The reaction Si-N + H2S → Si-SH + H-N of one molecule with one Si-N bond in Si₂N₂O (amorphous) (at one 1.69 Å bond picked as typical, with the attacked Si bonded to 3 N and 1 O, and the leaving N to 3 Si at angles of 121° and 139° to the bond) was studied in rev-vdW-DF2 on r²SCAN+rVV10 geometries (remark: the same calculation in r2SCAN+rVV10 missed its lab check on reaction energies; a learned potential made the glass; other bonds change too; the attacked bond doesn't fully break), where its reaction energy relative to the gas-phase molecule and the pristine glass (negative = exothermic) equals 1.81 eV.

the surface reaction HCOOH* → HCO* + OH* on the (211) facet of Ir precovered with 1.6 acac nm⁻² (1.82 nm² cell, acac: acetylacetonate) was studied in optB88-vdW//rev-vdW-DF2 (remark: the same calculation in rev-vdW-DF2 missed its lab check on clean surfaces' barriers; the layer rearranges into a lower form than its reference; the layer has a lower arrangement that the search missed; counts from the reactant's rearranged layer; the top may be too high, as its layer is in a higher form than the reactant's; the search may have missed a lower arrangement of the layer), where its forward barrier Ea,fwd, referenced to the adsorbed reactant equals 0.66 eV.

Within harmonic transition-state theory on RPBE//rev-vdW-DF2, Si₃H₈* dissociation into SiH₃SiH₂SiH₂* and H* on Si-terminated NiSi₂(111) with 8.7 preadsorbed Cl atoms per nm² (1.15 nm² cell) (remark: the surface itself rearranges; the layer rearranges into a higher form than its reference, and a lower one may exist) is found to have a log10(k_rev/s⁻¹) at 300 °C, per site at unit coverages of 7.0 and a log10 of the reactive uptake coefficient at 300 °C, excluding site blocking by the layer of -28.3.

Within r²SCAN, a Zn atom (bonded to 3 O; to 4 O without the defect; 2.53 Å from the defect) at an O vacancy with one H 3.4 Å away (charge -1; as H on metal; the missing O was bonded to 2 In, 1 Ga and 1 Zn; the metals nearest to the vacant site are In at 1.5 Å, In at 1.8 Å, In at 2.6 Å, In at 2.8 Å and Ga at 3.4 Å) in amorphous In-Ga-Zn oxide (In:Ga:Zn = 2:3:1) (remark: such values missed their lab check; a learned potential made the glass; metals trap two of the electrons, and in HSE06 such forms are almost never as stable as charge +1) is found to have a nuclear quadrupole coupling constant C_Q of ⁶⁷Zn of 50.2 MHz and an asymmetry parameter of the nuclear quadrupole interaction of 0.55.

an N dangling bond (backed by three Ga) near the interface of Si3N4 on GaN(1-100) (located in GaN, interface 1 at a distance of 0.8 Å) was studied in HSE06 (remark: one site in one model; the carrier is trapped on other atoms nearby; this method failed its lab check on Si and SiC), where its defect effective U parameter centered on charge state 0 equals 0.63 eV.

the gas-phase dissociative ionization e⁻ + YCl2(OtBu) → YCl2 + OtBu⁺ (rearranged) + 2 e⁻ was studied in CCSD(T)//ωB97X-D3(BJ) (remark: not checked against measurements), where its thermochemical threshold at 0 K equals 11.24 eV.

A Ga atom (neighbours O at 1.85, 1.85 and 1.85 Å; H at 1.62 Å; nearest metal In at 2.98 Å; 1.62 Å from the defect) at an O vacancy holding one H (charge +1; as H on metal; the missing O was bonded to 2 Ga and 1 Zn; nearest metals Ga at 1.7 Å, Zn at 2.1 Å, Ga at 2.4 Å, Zn at 3.5 Å and Zn at 3.6 Å) in a-InGaZnO (In:Ga:Zn = 1:1:2) was studied in LAK on r²SCAN geometries (remark: such values missed their lab check; a learned potential made the glass), where its ⁷¹Ga C_Q equals -11.4 MHz and its asymmetry parameter of the nuclear quadrupole interaction equals 0.68.

An O atom (bonded to 1 Ga and 3 Zn; 3.30 Å from the defect) at an O vacancy holding one H (charge -1; as H on metal; the missing O was bonded to 1 Ga and 2 Zn; nearest metals Zn at 1.5 Å, Zn at 2.1 Å, Ga at 2.7 Å, Ga at 2.9 Å and Ga at 3.4 Å) in amorphous Ga-Zn oxide (Ga:Zn = 1:1) was studied in r²SCAN (remark: such values missed their lab check; a learned potential made the glass; metals trap two of the electrons), where its ¹⁷O C_Q equals -3.37 MHz and its asymmetry parameter of the nuclear quadrupole interaction equals 0.40.

Within r²SCAN on HSE06 geometries, substitutional Ti on the Y site (Ti(Y)) in cubic Y₂O₃ (charge +2, spin 1/2, on the Y site with 6 O at a mean 2.28 Å, about C1 symmetry, nucleus: O with 1 Ti at 1.90 Å and 3 Y at 2.40 to 2.54 Å, 2.83 Å from the atom with the most spin) (remark: in a test radical the isotropic part was over 25% off the all-electron value) is found to have an a_iso(¹⁷O) of -10.4 MHz and an electron–nuclear dipolar coupling constant T for ¹⁷O (A∥ = A_iso + 2T) of -10.2 MHz.

A surface N atom (bonded to 2 H, O and Hf; donating an H bond to O; 0.1 Å above the adsorbate-free surface's top heavy atom) beside reacted XeF2 (split into Xe (with no bond to the surface) and 2 × F (on Hf)) on HfO₂(001) (monoclinic, aminated, 3.8 bridging NH₂ + 3.8 bridging OH per nm²) (coverage 0.95 per nm²) was studied in HSE06 ΔSCF on r²SCAN+rVV10 geometries (remark: its lab check passed, but had no case like this; the surface is metastable, as it has a lower form; other products may be lower; less sure, as electrons probably drifted into a level that the hole pulls down), where its N 1s core-level binding energy (CLBE, from the surface's pre-adsorption vacuum level, aligned to one measured peak) equals 406.28 eV.

an extra Fe atom in amorphous HfO2 (charge +2, mean over cells' lowest sites) was studied in r²SCAN (remark: this method missed its lab check; a learned potential made the glass), where its minimum interatomic distance to Fe equals 1.91 Å.

Substitutional La on the Hf site neighboring substitutional Si on the Hf site (La(Hf)–Si(Hf)) in ordered Hf₀.₅Zr₀.₅O₂ (space group No. 7) (polar orthorhombic phase, Hf and Zr in alternate (001) planes, charge 0, spin 1/2, about C1 symmetry, nucleus: La with 8 O at 2.32 to 2.91 Å, part of the defect, 4.56 Å from the atom with the most spin) was studied in DD-PBE0 on HSE06 geometries (remark: a lower, rearranged state exists), where its integrated spin magnetization in the atom's Voronoi volume equals 0.007 electrons.

Within harmonic transition-state theory on optB88-vdW//rev-vdW-DF2, the reaction Ru(C6H6)(chd)* → Ru(cyclo[CH2CHCHCHCHCH])(C6H6)* + H* on Ru(10-15) precovered with 5.9 O per nm² (1.69 nm² cell, chd: 1,3-cyclohexadiene) (remark: the same calculation in rev-vdW-DF2 missed its lab check on clean surfaces' barriers; the barrier may be far too high, as the path may not begin at the reactant's lowest pose; the layer rearranges into a higher form than its reference, and a lower one may exist; the search may have missed a lower arrangement of the layer; the barrier may be too low, as DFT didn't follow the whole path; may be too fast, as any rise to the separated fragments isn't counted) is found to have a log10 of the reactive uptake coefficient at 300 °C, excluding site blocking by the layer of 0.0.

A Si dangling bond (backed by two Si and one Ge) (charge 0; spin moment 1 μB; 1.0 Å into the Si0.75Ge0.25 from the interface; nearest its centre are Si at 0.0 Å, Si at 2.3 Å and Si at 2.3 Å) in a stack of nitrided SiO2 on Si0.75Ge0.25(110) strained to Si was studied in PBEsol on HSE06 geometries (remark: atoms' shifts narrowly missed their lab check; one small model of the interface), where its defect-induced initial-state Si 2p CLS of a single atom at 0.0 Å from the centre of the defect equals 0.10 eV, its defect-induced initial-state Si 2p binding-energy shift for one atom 2.3 Å from the defect center (lower-valued of 2 site types at that distance) equals -0.01 eV, its defect-induced Si 2p core-level binding energy shift (initial-state approximation, single atom at 2.3 Å from the defect centre, higher-valued of 2 groups there) equals 0.05 eV, its defect-induced initial-state Ge 2p CLS of a single atom at 2.4 Å from the centre of the defect equals -0.02 eV, its defect-induced initial-state O 1s CLS of a single atom at 3.2 Å from the centre of the defect equals -0.02 eV and its defect-induced initial-state O 1s CLS of a single atom at 3.4 Å from the centre of the defect equals 0.01 eV.

Within PBEsol, the band of the O-H stretch of weakly hydrogen-bonded OH bonded to two Al (the 2nd highest in wavenumber of 3 such; 2 modes per cell) at the reacting site after the step Ru(dmbd)(CO)3 → Ru(dmbd)(CO)2* + CO (dmbd = 2,3-dimethylbutadiene) on hydroxylated α-Al2O3(0001), with 15.3 bridging OH per nm² (1.4 nm² cell) (remark: not checked against measurements; the product may have lower forms) is found to have an infrared intensity per cell for polarization perpendicular to the surface of 32 km/mol.

Within PBEsol ΔSCF on HSE06 geometries, an O atom (bonded to 1 Al at 1.76 Å and 2 Zr at 2.04 to 2.24 Å; 2.0 Å from the defect's centre; 0.6 Å into the amorphous Al2O3 from the interface) at an O vacancy (charge +2; 2.0 Å into the amorphous Al2O3 from the interface) in a stack of a-ZrO₂/a-Al₂O₃ stack (remark: atoms' shifts narrowly missed their lab check; one small model of the interface; includes a wider rearrangement of the stack; includes this model's interface dipole) is found to have an O 1s binding energy shift relative to the average inside the defect-free amorphous ZrO₂ of 0.47 eV, an O 1s core-level shift in the initial-state approximation, relative to the average for atoms inside the amorphous ZrO₂ in the absence of the defect of 0.00 eV and a screening contribution to the O 1s binding-energy shift with respect to the average inside the a-ZrO₂ without the defect of 0.47 eV.

One impact of a neutral 25 eV Kr atom on Si(100)-(2×1), with one F on each dimer atom (incident along the normal, aimed at a point 0.1 Å from the highest Si atom, on a line that passes 0.59 Å from F 1.5 Å above the top and 0.10 Å from Si at the top, slab at 0 K, depths below the host's highest atom, negative above it) was studied in r²SCAN molecular dynamics (remark: one trajectory, not a mean), where its kinetic energy of the impinging particle at a simulation time of 69.9 fs equals 4.83 eV, its kinetic energy of the impinging particle at a simulation time of 180.5 fs equals 0.16 eV, its kinetic energy of the impinging particle at a simulation time of 303.5 fs equals 1.20 eV, its kinetic energy of the impinging particle at a simulation time of 411.5 fs equals 1.25 eV and its kinetic energy of the impinging particle at a simulation time of 519.5 fs equals 1.25 eV.

Within transition-state theory on RPBE with r²SCAN+rVV10's prefactor, a single Pt adatom at a triangular-microfacet step edge (B step) on the (111) face of Al (remark: the same calculation in r2SCAN+rVV10 missed its lab check on barriers; the adatom is metastable, as it's lower once it enters or rearranges the surface; the prefactor is assumed, and may be tenfold off; only a scale, as the barrier is under 3 kT) is found to have an exchange rate per path for step descent at 100 °C of 1.9e+11 s⁻¹, an exchange rate per path for step descent at 250 °C of 3.8e+11 s⁻¹ and an exchange rate per path for step descent at 400 °C of 5.7e+11 s⁻¹.

Within r²SCAN+rVV10 on rev-vdW-DF2 geometries, an ordered monolayer of the phosphonic acid C12H27O3P (R-PO(OH)2 → RPO3H* + ½ H2, R = dodecyl) on bare WC(0001), ending in W (3.9 molecules per nm², 2 per cell) (remark: this kind of calculation missed its lab check; such changes were mostly too negative) is found to have a ΔΦ of -2.90 eV.

the aqueous species Cr(C₂H₆NO)(H₂O)₄²⁺ (octahedral, quartet, ligand bound by 1 alcohol O and 1 amine N; ligand, in any protonation state: ethanolamine) was studied in ωB97M-V/SMD//B3LYP-D4 with no outer waters, where its q_IAO(Cr) equals 1.51 e, its intrinsic atomic orbital charge on the ethanolamine ligand equals -0.24 e, its average intrinsic atomic orbital (IAO) charge per coordinated water molecule equals 0.18 e, its IAO charge on the most positive H equals 0.447 e and its spin population at the Cr center equals 2.94.

the reaction dmap* → CH3N(CH3)CH2C(CH3)O* + H* on Al/Cu-terminated θ-CuAl2(101) (dmap: 1-dimethylamino-2-propoxide) was studied in harmonic transition-state theory on r²SCAN+rVV10//rev-vdW-DF2 (remark: the same calculation in rev-vdW-DF2 missed its lab check on barriers; the barrier may be too low, as DFT didn't follow the whole path), where its base-10 logarithm of the forward reaction rate constant in s⁻¹ at 200 °C equals -2.6, its base-10 logarithm of the forward reaction rate constant in s⁻¹ at 300 °C equals 0.2, its base-10 logarithm of the forward reaction rate constant in s⁻¹ at 400 °C equals 2.2 and its log10(k_rev/s⁻¹) at 300 °C, per site at unit coverages equals 3.3.

An O atom (bonded to 3 In and 1 Zn; 3.33 Å from the defect) at an O vacancy holding two H (charge +2; as one H on metal and a hydroxyl; the missing O was bonded to 3 In and 1 Ga; nearest metals Ga at 1.8 Å, In at 2.2 Å, In at 2.5 Å, In at 2.8 Å and In at 3.6 Å) in amorphous In-Ga-Zn oxide (In:Ga:Zn = 10:1:1) was studied in r²SCAN (remark: not checked against measurements; a learned potential made the glass; includes a lasting rearrangement of the glass; without the cell's charged background, about 0.2 eV higher per unit of positive charge; with the core hole its sign may differ), where its initial-state O 1s core-level shift (CLS) from the mean O binding energy in the defect-free film equals 0.08 eV and its initial-state O 1s core-level binding energy shift relative to the same atom in the defect-free structure equals -0.18 eV.

Er on Si's site in 4H-SiC (space group P63mc) (4H polytype, quasi-cubic (k) Si site, charge +1, 2 unpaired electrons) was studied in r²SCAN (remark: rough, as its electronic state depends on the k-points), where its Er displacement from the ideal lattice site equals 0.19 Å.

the Rh(acac)(CO)₂* → Rh(CO)₂* + acac* step on Rh(211) with 7.9 NH per 100 Å² preadsorbed (1.78 nm² cell, acac: acetylacetonate) was studied in harmonic transition-state theory on r²SCAN+rVV10//rev-vdW-DF2 (remark: the same calculation in rev-vdW-DF2 missed its lab check on clean surfaces' barriers; DFT didn't follow the whole path; the slab's lower magnetic state isn't used; may be too fast, as any rise to the separated fragments isn't counted), where its base-10 logarithm of the forward reaction rate constant in s⁻¹ at 200 °C equals 0.5, its base-10 logarithm of the forward reaction rate constant in s⁻¹ at 300 °C equals 2.9, its base-10 logarithm of the forward reaction rate constant in s⁻¹ at 400 °C equals 4.6 and its log10 of the reactive uptake coefficient at 300 °C, excluding site blocking by the layer equals 0.0.

Substitutional B on the Si site neighboring an interstitial K atom (B(Si)–Kᵢ) in alpha-quartz SiO₂ (in its lowest form at each charge) was studied in HSE06 (remark: the supercell may bias an open shell's anisotropy; depends on the cell's size; it may have changed its form; not checked against measurements), where its CTL (+1/0) referenced to the valence band edge, cell volume changed hydrostatically by +1.5% equals 1.489 eV and its (+1/0) charge transition level above the VBM at -2% biaxial strain in the (001) plane equals 1.452 eV.

The ligand transfer F* + Sn(acac)2 → acac* + SnF(acac), which hands acac to a top Zn atom (originally bonded to 4 F and 1 O) on fluorinated wurtzite ZnO(10-10), with 11.9 F per nm² (1.34 nm² cell) was studied in RPBE//r²SCAN+rVV10 (remark: r2SCAN+rVV10 missed its lab check on barriers; a higher saddle may lie on the way; a lower path may exist; the barrier may be largely the molecule's release from another site; the saddle may be that of another motion; the surface is metastable, as it has a lower form), where its forward activation barrier starting from the adsorbed reactant equals 1.17 eV, its ΔETS (relative to the separated reactants) equals 1.27 eV and its Ea,rev (from the adsorbed products) equals 0.32 eV.

Within ωB97M-V//r²SCAN+rVV10, the etch reaction HfF4(s) + 2 H2O(g) → HfF2(OH)2(g) + 2 HF(g) of bulk solid phase of HfF₄ (space group C2/c) (remark: only r2SCAN+rVV10 has a lab check's verdict) is found to have a total reaction energy per atom removed of 3.72 eV.

Within r²SCAN + T-matrix and Boltzmann transport, substitutional Ca on the In site (Ca(In)) in GaInZnO₄ (space group No. 160) (ordered model, charge -1, no free-carrier scattering, 1e20 defects/cm³) (remark: this method missed its lab check on dopants that give free carriers; the defect's scattering is probably a little low; the real, disordered material conducts heat much less well) is found to have a κph(300 K) along c of 16.4 W/m·K.

Within RPBE//rev-vdW-DF2, the reaction Si2Cl6* → 2 SiCl3* on Si-terminated C54-TiSi2(111) precovered with 8.8 Si per nm² (1.36 nm² cell) (remark: DFT didn't follow the whole path) is found to have an activation barrier for the back reaction starting from separately adsorbed products of 2.55 eV and a transition-state energy referenced to the vapor-phase reactant of 2.05 eV.

Within HSE06 ΔSCF, an O atom (bonded to 2 Si at 1.63 to 1.66 Å with an angle of 164°; 3.5 Å from the defect's centre; 1.0 Å into the amorphous SiO2 from the interface at the Si face (0001) of 4H-SiC) at an O vacancy with added F (charge 0; spin moment 1 μB; 1.0 Å into the amorphous SiO2 from the interface at the Si face (0001) of 4H-SiC) in a stack of SiO2 on the polar faces of 4H-SiC (remark: atoms' shifts narrowly missed their lab check; one small model of the interface; the mean of any spin-split line) is found to have an O 1s binding energy shift relative to the average inside the defect-free amorphous SiO₂ of -0.47 eV.

gaseous [LiF]2 (name: lithium fluoride dimer) was studied in binary-encounter-Bethe (BEB) theory on G0W0 levels//ωB97X-D3(BJ) (remark: not checked against measurements), where its Maxwellian electron-impact ionization rate coefficient at Te = 2 eV equals 5.8e-17 m³/s, its Maxwellian electron-impact ionization rate coefficient at Te = 3 eV equals 6.6e-16 m³/s, its Maxwellian electron-impact ionization rate coefficient at Te = 5 eV equals 5.3e-15 m³/s and its Maxwellian electron-impact ionization rate coefficient at Te = 10 eV equals 3.2e-14 m³/s.

Within r²SCAN, a Si dangling bond (backed by three N) after H addition, near the interface of Si₃N₄ on the polar faces of Al₀.₂₅Ga₀.₇₅N (5.1 Å into the amorphous Si3N4 from interface 2, the N face, (000-1), of Al0.25Ga0.75N against Si3N4) (remark: one site in one model; a lower structure may be missing; not checked against measurements) is found to have a hydrogen binding energy referenced to the isolated atom (Fermi energy at the center of the Al₀.₂₅Ga₀.₇₅N bandgap, positive if favorable) of 4.02 eV and a binding energy with respect to free atomic hydrogen for a Fermi level at the Al₀.₂₅Ga₀.₇₅N conduction-band edge (positive means favourable) of 3.77 eV.